HfTiS$_4$, freestanding sheet, +2% biaxial strain in its plane by PBEsol -> electron affinity χ 5.69 eV